Task: estimate the optB86b-vdW on r²SCAN geometries result for Zn diffusion via vacancies in RhAl (space group Pm-3m) (on Rh's site, paired with a vacancy of Rh) (remark: not checked against measurements).
Answer: solute-vacancy binding energy (positive if they attract) 0.13 eV

Q: What does RPBE on r²SCAN geometries give for Cd diffusion via vacancies in Ni3Si (space group Pm-3m) (on Ni's site, paired with a vacancy of Ni) (remark: not checked against measurements)?
A: The solute-vacancy binding energy (positive if they attract) is 0.45 eV.

Q: What does r²SCAN give for Zr migration by the vacancy mechanism in TiB2 (space group P6/mmm) (on Ti's site, paired with a vacancy of Ti) (remark: not checked against measurements; may not be converged with the cell's size)?
A: The solute-vacancy binding energy (positive if they attract) is 0.03 eV.

Task: estimate the PBEsol on r²SCAN geometries result for Os migration by the vacancy mechanism in Mo2C (space group Pbcn) (on Mo's site, paired with a vacancy of Mo, axes a < c < b) (remark: not checked against measurements).
Answer: solute-vacancy binding energy (positive if they attract) 0.34 eV

Q: What does PBEsol on r²SCAN geometries give for In diffusion via vacancies in Ti2AlN (space group P6_3/mmc) (on Al's site, paired with a vacancy of Al) (remark: not checked against measurements)?
A: The solute-vacancy binding energy (positive if they attract) is 0.14 eV.

Q: What does r²SCAN give for Os migration by the vacancy mechanism in AuAl2 (space group Fm-3m) (on Al's site, paired with a vacancy of Al) (remark: not checked against measurements)?
A: The solute-vacancy binding energy (positive if they attract) is 1.81 eV.

Q: What does RPBE on r²SCAN geometries give for Ca diffusion via vacancies in Ru2Al3 (space group I4/mmm) (on Al's site, paired with a vacancy of Al) (remark: not checked against measurements)?
A: The solute-vacancy binding energy (positive if they attract) is 0.56 eV.

Q: What does optB86b-vdW on r²SCAN geometries give for Cr diffusion via vacancies in V2N (space group P-31m) (on V's site, paired with a vacancy of V) (remark: not checked against measurements)?
A: The solute-vacancy binding energy (positive if they attract) is 0.15 eV.